Simulation summary

* ZnAl in Fd-3m: RPBE+SOC (remark: doubtful) density of states within about 0.2 eV of the Fermi level 0.350 states/eV per atom
* AlWN2 in P3m1: r2SCAN meta-GGA density of states within about 0.2 eV of the Fermi level 0.651 states/eV per atom, mean Fermi velocity 2.420 10⁵ m/s
* PtLi in P-6m2: rSCAN (remark: doubtful) density of states within about 0.2 eV of the Fermi level 0.284 states/eV per atom
* Ti2ZrWN2 in Amm2: DFT (PBEsol) density of states within about 0.2 eV of the Fermi level 0.547 states/eV per atom, Drude plasma energy (mean over directions) 3.745 eV, resistivity times mean free path, ρλ (mean over directions) 13.03 10⁻¹⁶ Ω m²
* WSiC2 in P-4m2: r2SCAN meta-GGA density of states within about 0.2 eV of the Fermi level 0.446 states/eV per atom
* NiAs-type SnCu in P63/mmc, at 4 GPa: vdW-DF-cx density of states within about 0.2 eV of the Fermi level 0.306 states/eV per atom, mean Fermi velocity 11.63 10⁵ m/s
* Nb2TaC3 in P-3m1: PBE+SOC density of states within about 0.2 eV of the Fermi level 0.323 states/eV per atom
* WGeC2 in P3m1, on the lattice of WSiC2: RPBE density of states within about 0.2 eV of the Fermi level 0.225 states/eV per atom, mean Fermi velocity 5.408 10⁵ m/s
* ReP2 in P63/mmc: DFT (PBEsol) density of states within about 0.2 eV of the Fermi level 0.450 states/eV per atom
* MoRu3 in P-6m2: DFT (PBEsol) density of states within about 0.2 eV of the Fermi level 0.947 states/eV per atom, mean Fermi velocity 4.687 10⁵ m/s, Drude plasma energy (mean over directions) 7.062 eV, Drude plasma energy (in the basal plane) 7.328 eV, Drude plasma energy (along c) 6.498 eV, resistivity times mean free path, ρλ (mean over directions) 5.534 10⁻¹⁶ Ω m²
* Ga3Nb in I4/mmm, -0.75% biaxial strain in the (001) plane: DFT (PBE) density of states within about 0.2 eV of the Fermi level 0.167 states/eV per atom, mean Fermi velocity 3.448 10⁵ m/s, energy relative to the unstrained cell 1.773 meV/atom, mean in-plane stress, positive in tension -2.388 GPa
* tetragonal cesium superoxide, +1% biaxial strain in the (110) plane: r2SCAN meta-GGA density of states within about 0.2 eV of the Fermi level 2.209 states/eV per atom, mean Fermi velocity 0.875 10⁵ m/s, Drude plasma energy (mean over directions) 1.728 eV, resistivity times mean free path, ρλ (mean over directions) 14.66 10⁻¹⁶ Ω m², energy relative to the unstrained cell 1.040 meV/atom, mean in-plane stress, positive in tension 0.553 GPa
* epsilon-HfH2 in I4/mmm: DFT-LDA density of states within about 0.2 eV of the Fermi level 0.164 states/eV per atom, mean Fermi velocity 5.105 10⁵ m/s, Drude plasma energy (mean over directions) 4.106 eV, Drude plasma energy (in the basal plane) 4.066 eV, Drude plasma energy (along c) 4.186 eV, resistivity times mean free path, ρλ (mean over directions) 18.38 10⁻¹⁶ Ω m²
* CuY in Pm-3m: DFT (PBE) density of states within about 0.2 eV of the Fermi level 0.602 states/eV per atom, mean Fermi velocity 5.688 10⁵ m/s
* AuCu3-type Pd3Sc: WC density of states within about 0.2 eV of the Fermi level 0.663 states/eV per atom, mean Fermi velocity 3.687 10⁵ m/s
* L12 AlZr3, at 6 GPa: r2SCAN meta-GGA density of states within about 0.2 eV of the Fermi level 0.655 states/eV per atom, mean Fermi velocity 3.580 10⁵ m/s
* Al5MoTaTi in P4/mmm: DFT (PBEsol) density of states within about 0.2 eV of the Fermi level 0.618 states/eV per atom, shear modulus (Hill average) 62.39 GPa, Young's modulus (Hill average) 162.6 GPa, elastic constant C11 183.9 GPa, elastic constant C12 151.5 GPa, elastic constant C13 92.92 GPa
* ZrTiGe in R3m: r2SCAN meta-GGA density of states within about 0.2 eV of the Fermi level 0.493 states/eV per atom, mean Fermi velocity 2.328 10⁵ m/s
* Ti2ZrNbN4 in P4/mmm: DFT (PBE) density of states within about 0.2 eV of the Fermi level 0.408 states/eV per atom
* VPd2 in Immm: DFT-LDA density of states within about 0.2 eV of the Fermi level 0.792 states/eV per atom, mean Fermi velocity 4.174 10⁵ m/s
* fluorite-type niobium dihydride, -2.4% uniaxial strain along [001]: RPBE density of states within about 0.2 eV of the Fermi level 0.328 states/eV per atom, mean Fermi velocity 5.455 10⁵ m/s, Drude plasma energy (mean over directions) 6.035 eV, Drude plasma energy (in the basal plane) 6.192 eV, Drude plasma energy (along c) 5.706 eV, resistivity times mean free path, ρλ (mean over directions) 8.020 10⁻¹⁶ Ω m²
* hcp lead: r2SCAN meta-GGA density of states within about 0.2 eV of the Fermi level 0.532 states/eV per atom
* Hf2ZrC2N in P-3m1: r2SCAN meta-GGA density of states within about 0.2 eV of the Fermi level 0.152 states/eV per atom
* Al2CuNi in R3m: TPSS density of states within about 0.2 eV of the Fermi level 0.452 states/eV per atom
* CsCl-type LiAg in Pm-3m: DFT (PBE) density of states within about 0.2 eV of the Fermi level 0.292 states/eV per atom, shear modulus (Hill average) 14.44 GPa, Young's modulus (Hill average) 38.84 GPa, elastic constant C11 47.52 GPa, elastic constant C12 38.91 GPa, elastic constant C44 30.44 GPa
* NbTa2CN2 in P3m1: DFT (PBE) density of states within about 0.2 eV of the Fermi level 0.424 states/eV per atom
* AlCu2Ni in P2/m: DFT (PBE) density of states within about 0.2 eV of the Fermi level 0.451 states/eV per atom, mean Fermi velocity 5.344 10⁵ m/s, shear modulus (Hill average) 48.35 GPa, Young's modulus (Hill average) 130.7 GPa, Poisson's ratio (Hill average) 0.351, longitudinal speed of sound in a polycrystal 5.403 km/s
* CuRh in P3m1, on the lattice of AlCu: DFT (PBEsol) density of states within about 0.2 eV of the Fermi level 1.188 states/eV per atom, mean Fermi velocity 2.979 10⁵ m/s, Drude plasma energy (mean over directions) 5.490 eV, Drude plasma energy (in the basal plane) 5.844 eV, Drude plasma energy (along c) 4.704 eV, resistivity times mean free path, ρλ (mean over directions) 7.155 10⁻¹⁶ Ω m²
* Al2SnC2 in P-3m1: LAK density of states within about 0.2 eV of the Fermi level 0.229 states/eV per atom
* rock-salt lanthanum monotelluride, -1.5% biaxial strain in the (111) plane: DFT (PBEsol) density of states within about 0.2 eV of the Fermi level 0.673 states/eV per atom, mean Fermi velocity 6.448 10⁵ m/s, Drude plasma energy (mean over directions) 5.003 eV, Drude plasma energy (in the basal plane) 4.973 eV, Drude plasma energy (along c) 5.063 eV, resistivity times mean free path, ρλ (mean over directions) 13.95 10⁻¹⁶ Ω m²
* Hf2TaC3 in P-3m1: r2SCAN meta-GGA density of states within about 0.2 eV of the Fermi level 0.212 states/eV per atom, shear modulus (Hill average) 217.5 GPa, Young's modulus (Hill average) 517.0 GPa, elastic constant C11 561.3 GPa, elastic constant C12 129.6 GPa, elastic constant C13 139.6 GPa
* lutetium (Lu) in P63/mmc: AM05 density of states within about 0.2 eV of the Fermi level 1.608 states/eV per atom, mean Fermi velocity 3.274 10⁵ m/s